{"formula": "CoFeZr2", "sg": "P4/mmm, no. 123", "xc": "EAM (force field)", "remark": "without LO-TO splitting", "maximum zone-center phonon frequency (no LO-TO splitting) [1/cm]": 234}
{"formula": "Sn3Co2", "sg": "P-4c2, no. 116", "case": "+1% biaxial strain in the (001) plane", "xc": "DFT-PBEsol", "remark": "doubtful", "net magnetization [μ_B/atom]": 0.2}
{"formula": "RhCrHf2", "sg": "P4/mmm, no. 123", "case": "on the lattice of Ti2CrRh", "xc": "DFT-PBEsol", "mean NN distance [Å]": 2.599, "average of the 14 shortest interatomic distances from the Hf site [Å]": 2.790}
{"formula": "ordered Cs0.5Li0.5O", "sg": "C2/c, no. 15", "xc": "DFT-r2SCAN", "atomic volume [Å^3/atom]": 20}